DFT results

LAK predicts that NbTaLuYO₈ in P2 (remark: doubtful: it includes the strain energy of another functional's geometry) has a mixing energy relative to Lu₂TaNbO₈ and Y₂TaNbO₈ in the P2 structure of 1.144 meV atom⁻¹.